PBEsol gives a (11-20)-oriented trigonal InBSb2 surface (space group P3m1, no. 156) (film 4.0 angstroms in thickness) an E_vac − E_CBM of 4.31 eV.
PBE+D3(BJ) predicts that a free-standing 2D crystal of monoclinic SnSSe (space group Cm, no. 8) (1-layer) has an average nearest-neighbour interatomic distance of 2.627 angstrom, a thickness d from the bottommost to the topmost atom of 3.433 angstrom, an a-axis lattice constant of 3.749 angstrom and a b-axis length of 32.29 angstrom.
PBEsol predicts that tetragonal Sr2K5As3 (space group I4/mmm, no. 139) has an a-axis lattice constant of 5.369 angstrom, a unit-cell edge length c of 24.09 angstrom, a ρ_calc of 2.848 g/cm3, an average nearest-neighbour interatomic distance of 3.329 angstrom and a shortest interatomic distance of 3.130 angstrom.
MACE-MPA-0 (machine-learned potential) predicts that a (001)-oriented orthorhombic CoMnSi surface (space group Pnma, no. 62) (film 10.2 angstroms in thickness) has a specific surface energy of 2.23 J m⁻².
SCAN predicts that tetragonal Co2MoVSi2 (space group P-4m2, no. 115) (remark: doubtful: it includes the strain energy of another functional's geometry) has an E_mix (ref. VCoSi and MoCoSi, both F-43m) of 2.532 meV/atom.
PBEsol predicts that monoclinic Ge2HfSi3N8 (space group Pm, no. 6) has an E_mix (ref. GeSi2N4 and GeHf2N4, both Pm) of 74.11 meV/atom.
vdW-DF predicts that trigonal Pt4S2SbSe5 (space group P3m1, no. 156) (distant dopant pair) has an electronic density of states near the Fermi level (within about 0.4 eV) of 0.263 states/eV per atom.
PBEsol gives orthorhombic AlInScN3 (space group Imm2, no. 44) an atomic volume of 10.8 Å³ per atom.